Calculated properties

formula & symmetry & functional & remark & formation energy from the elements [eV/atom] \\
\hline
monoclinic InSb6ScY4 & #8 & MS-B86bl & doubtful: it includes the strain energy of another functional's geometry & -0.71 \\
NbRuIr2 & P4/mmm & DFT (LDA) & - & -0.50 \\
rhombohedral Ga3ZnZr2 & #166 & DFT (r2SCAN) & - & -0.56 \\
Cd4S2SeTe & P-4m2 & r²SCAN+D3(BJ)-ATM & - & -0.72 \\
BaSrCa2O2S2 & P3m1 & hybrid DFT (HSE06) & - & -2.44 \\
CuInSn & P2/m & DFT-PBEsol & - & 0.04 \\
HfZr2S6 & C2/m & HSE06+D3(BJ) & - & -1.87 \\
trigonal Hf3S8Zr & #164 & PET-OMat-S+D3(BJ) (machine-learned potential) & - & -1.70 \\
Li2CdSiS2Te2 & Fmm2 & SevenNet-0+D3(BJ) (machine-learned potential) & - & -0.76 \\
tetragonal TiZnZr2 & #131 & r²SCAN+SOC & - & -0.08 \\
tetragonal CuGaTi4 & #97 & DFT (r2SCAN) & - & -0.18 \\
half-Heusler NiSbZn & - & DFT (LDA) & - & -0.19 \\
orthorhombic AuFRb2 & #63 & DFT (r2SCAN) & - & -1.53 \\
rhombohedral MgSe5Sr4 & #166 & hybrid DFT (HSE06) & doubtful: it includes the strain energy of another functional's geometry & -2.05 \\
monoclinic Al2AsGa3N4 & #8 & DFT-PBEsol & - & -0.68 \\
orthorhombic AlCY & #63 & PET-OMat-S (machine-learned potential) & - & -0.45 \\
trigonal CdSeTe2Zn2 & #156 & DFT (r2SCAN) & - & -0.59 \\
KNaLiAs & R3m & TPSS & doubtful: it includes the strain energy of another functional's geometry & -0.49 \\
cubic W3Zn & #223 & BEEF-vdW & - & 0.23 \\
rhombohedral GaIn4NSb4 & #160 & DFT (r2SCAN) & - & 0.02 \\
rhombohedral NaRhS2 & #166 & DFT-PBEsol & - & -0.81 \\
hexagonal HfMoP & #189 & BEEF-vdW & - & -0.96 \\
trigonal CdHg4MgTe6 & #156 & DFT (r2SCAN) & - & -0.40 \\
tetragonal AgCu2Sn & #119 & DFT-PBEsol & - & 0.06 \\
tetragonal LaRu3Ta2 & #123 & OFR2 & - & -0.33 \\
trigonal CaMgNi2P2 & #164 & hybrid DFT (HSE06) & - & -0.80 \\
rhombohedral BBr2O3RbZn2 & #155 & DFT-PBEsol & - & -1.80 \\
trigonal As2CaO6 & #162 & DFT (r2SCAN) & - & -1.98 \\
tetragonal Ca3EuZn2 & #99 & hybrid DFT (HSE06) & - & -0.14 \\
Cu6BSn2 & Fm-3m & AM05 & - & 0.16 \\
orthorhombic HfRu6Sc3Zr2 & #71 & r²SCAN+rVV10 & - & -0.73 \\
Cu2Ga2Se3Te & C2 & DFT (r2SCAN) & - & -0.50 \\